DFT results

| Crystal | Symmetry | Case | Functional | Remark | Result |
|---|---|---|---|---|---|
| RhSb | Pnma | (001) surface, 15.8 Å film | HSE06 | - | electronic DOS in a window of about ±0.2 eV centered on the Fermi energy 0.295 states/eV per atom |
| Ba2Sr2Zn | - | (001) film, about 13 Å thick (on the ordered crystal's own axes), with La for the outermost Sr | PBEsol | - | electronic DOS in a window of about ±0.2 eV centered on the Fermi energy 2.035 states/eV per atom |
| (001)-oriented orthorhombic Hf2ZrCN2 surface | Immm | 9.7 Å film | optB88-vdW | - | electronic DOS in a window of about ±0.2 eV centered on the Fermi energy 0.482 states/eV per atom |
| YZrGe | P4/nmm | (100) surface, 12.4 Å film | PBEsol | - | electronic DOS in a window of about ±0.2 eV centered on the Fermi energy 1.066 states/eV per atom |
| BaSnBi2 | - | (001) film, about 9 Å thick (on the ordered crystal's own axes) | r2SCAN | - | electronic DOS in a window of about ±0.2 eV centered on the Fermi energy 0.254 states/eV per atom |
| (001)-oriented orthorhombic Ti3Ge surface | Cmcm | 9.1 Å film | PBEsol | - | electronic DOS in a window of about ±0.2 eV centered on the Fermi energy 1.387 states/eV per atom |
| AgCu2Al4 | R-3m | - | HSE06 | - | electronic DOS in a window of about ±0.2 eV centered on the Fermi energy 0.236 states/eV per atom |
| (10-10)-oriented rhombohedral Sc4Rh2CuZn surface | R-3m | 5.3 Å film | PBEsol | - | electronic DOS in a window of about ±0.2 eV centered on the Fermi energy 0.896 states/eV per atom |
| (10-11)-oriented rhombohedral Ti2PdCu2Zn2 surface | R-3m | 10.8 Å film | HSE06 | - | electronic DOS in a window of about ±0.2 eV centered on the Fermi energy 0.411 states/eV per atom; spin polarization P close to the Fermi level 4.37 %; maximum site-projected spin moment 1.357 μ_B |
| tetragonal MnCo5Zn2 | I4/mmm | - | PBEsol | - | electronic DOS in a window of about ±0.2 eV centered on the Fermi energy 1.061 states/eV per atom; spin polarization P close to the Fermi level -14.84 %; polycrystalline shear modulus in the Voigt-Reuss-Hill approximation 73.32 GPa; E_Hill 195.0 GPa; elastic constant C11 352.2 GPa; elastic constant C12 47.39 GPa |
| (100)-oriented monoclinic Co3Ag2Al surface | C2/m | 12.2 Å film | r2SCAN | - | electronic DOS in a window of about ±0.2 eV centered on the Fermi energy 0.573 states/eV per atom; spin polarization P close to the Fermi level -46.03 %; maximum site-projected spin moment 1.933 μ_B |
| trigonal CoCuIn3 | P3m1 | - | HSE06 | - | electronic DOS in a window of about ±0.2 eV centered on the Fermi energy 0.295 states/eV per atom |
| tetragonal Y3PdZn2 | P4/mmm | - | r2SCAN | - | electronic DOS in a window of about ±0.2 eV centered on the Fermi energy 0.627 states/eV per atom |
| (110)-oriented tetragonal MgLa2Y surface | P4mm | 10.4 Å film | HSE06 | - | electronic DOS in a window of about ±0.2 eV centered on the Fermi energy 1.040 states/eV per atom |
| Ca2YGa6 | - | (10-10) film, about 13 Å thick ({11-20} on the underlying hexagonal axes), with Cd for the outermost Ca | r2SCAN | - | electronic DOS in a window of about ±0.2 eV centered on the Fermi energy 0.482 states/eV per atom |
| (0001)-oriented hexagonal Pd3Cu surface | P63/mmc | 6.7 Å film | r²SCAN+SOC | doubtful | electronic DOS in a window of about ±0.2 eV centered on the Fermi energy 1.352 states/eV per atom |